formula, symmetry, functional, result
NbFeB3, Cmcm, DFT (r2SCAN), bulk modulus B0 254 GPa
Mn3GeN, Pm-3m, DFT (r2SCAN), nearest-neighbour Mn–N distance 2.00 Å; nearest-neighbour Mn–Ge distance 2.83 Å
LiCa3FeO6, R-3c, r²SCAN+U, in-plane electron effective mass m*ab 3.3 m₀; me* along c 3.5 m₀
Ag4Zn3Al, P4/mmm, DFT (r2SCAN), mean Bader atomic volume of silver 18.7 Å³; mean Bader atomic volume of zinc 13.2 Å³; mean Bader atomic volume of aluminum 10.8 Å³